DFT results

compound	case	method	remark	result
V_O defect in the interface region of GeO2 on Ge(001)	3.5 Å deep in the a-GeO2 layer measured from interface 2, bonded to 2 Ge	r²SCAN	one site in one model; one charge is only metastable; the same calculation in HSE06 missed its lab check	transition level above valence band of Ge (+2/+1) -0.66 eV; transition level above valence band of Ge (+2/0) -0.86 eV; transition level above valence band of Ge (+1/0) -1.06 eV; transition level above valence band of Ge (0/-1) 0.59 eV; transition level above valence band of Ge (-1/-2) 0.85 eV
a Ge dangling bond (backed by two Ge and one O) with B in place of the Ge near the interface of Al2O3 on Ge(001)	0.8 Å into the Ge from interface 1, the upper (001) face of Ge against Al2O3	r²SCAN	one site in one model; one charge is only metastable; the defect moves or rebonds away from this site; the same calculation in HSE06 missed its lab check	transition level above valence band of Ge (-1/-2) 0.32 eV
•Ge≡Ge3 defect near the HfO2/Ge(001) interface	0.4 Å beneath the top (001) surface of Ge in contact with HfO2, interface 1	HISS	one site in one model; one charge is only metastable; a nearby site is lower; a lower state of another sort isn't counted; the same calculation in HSE06 failed its lab check on Si and SiC	transition level above valence band of Ge (+1/0) -0.10 eV